Computed values

the scandium gallium zinc oxide ScGaZnO4 (R3m, rhombohedral) (+1.5% biaxial strain in the (0001) plane, other dimensions held) was studied in SevenNet-0+D3(BJ) (machine-learned potential), where its energy relative to the unstrained cell equals 5.873 meV/atom and its mean in-plane stress, positive in tension equals 5.292 GPa.
MgZnSSe (R3m) (-2.4% biaxial strain in the (10-10) plane, other dimensions held) was studied in PET-OMat-S+D3(BJ) (machine-learned potential), where its energy relative to the unstrained cell equals 11.68 meV/atom and its mean in-plane stress, positive in tension equals -3.634 GPa.
Pb5S2Se2Te (R3m) (+2% uniaxial strain along [0001]) was studied in DFT (r2SCAN), where its energy relative to the unstrained cell equals 1.761 meV/atom and its uniaxial stress, positive in tension equals 0.988 GPa.
Within DFT-PBEsol, B8 barium oxide (-1.2% uniaxial strain along [1-100]) is found to have an energy relative to the unstrained cell of 0.758 meV/atom and a uniaxial stress, positive in tension of -0.886 GPa.